Simulation summary

According to GGA-PBEsol, InAuPt (#74) has a Debye temperature from elastic constants of 232.9 K.
At the GGA-PBEsol level, LaKSSe (#160) shows a Debye temperature from elastic constants of 249.9 K.
At the GGA-PBEsol level, NbRhCo4 (F-43m) shows a Debye temperature from elastic constants of 457.4 K.
According to GGA-PBEsol, Sr₃BaAsGe₃ (#25) has a Debye temperature from elastic constants of 238.7 K.
According to GGA-PBEsol, WNbAs2P2 (Cm) has a Debye temperature from elastic constants of 458.4 K.
According to GGA-PBEsol, Sr₃BrCl₅ (#38) has a Debye temperature from elastic constants of 215.7 K.
According to AM05, Tl₂MgSiTe₄ (#121) has a Debye temperature from elastic constants of 137.0 K.
At the GGA-PBEsol level, ordered AlP₀.₈Sb₀.₂ (#160) shows a Debye temperature from elastic constants of 431.3 K.
At the GGA-PBEsol level, ZnAgLiBr₄ (#82) shows a Debye temperature from elastic constants of 129.0 K.
According to PET-OMat-S (machine-learned potential), Ga₃In₂BSb₆ (#25) has a Debye temperature from elastic constants of 226.5 K.
According to GGA-PBEsol, ScSi₂NbO₈ (#119) has a Debye temperature from elastic constants of 756.0 K.
At the GGA-PBEsol level, Ga₂CuTa (#123) shows a Debye temperature from elastic constants of 370.8 K.
At the HSE level, Al₄N₃P (#25) shows a Debye temperature from elastic constants of 802.4 K.
According to GGA-PBEsol, BeCuAuSiSe4 (I-4) has a Debye temperature from elastic constants of 243.1 K.
At the GGA-PBEsol level, MoTiZr (#156) shows a Debye temperature from elastic constants of 274.0 K.
At the GGA-PBEsol level, Mg₄LaCa (#71) shows a Debye temperature from elastic constants of 261.9 K.
According to GGA-PBEsol, Ca₂BeSbBi (#36) has a Debye temperature from elastic constants of 245.6 K.
At the GGA-PBEsol level, SnAl₂ZnN₄ (#82) shows a Debye temperature from elastic constants of 612.4 K.
According to GGA-PBEsol, AlCdCuSe₃ (#8) has a Debye temperature from elastic constants of 245.4 K.
At the GGA-PBEsol level, RhIr₂Ru₃Mo₂ (#38) shows a Debye temperature from elastic constants of 517.1 K.
According to HSE, AlHfZn (I4mm) has a Debye temperature from elastic constants of 298.9 K.
At the GGA-PBEsol level, Ga₃V (#139) shows a Debye temperature from elastic constants of 468.3 K.
At the GGA-PBEsol level, ordered Cd₀.₇₅Zn₀.₂₅Te (#160) shows a Debye temperature from elastic constants of 171.5 K.
At the r²SCAN level, RhCo₂Y₂Si (#12) shows a Debye temperature from elastic constants of 354.3 K.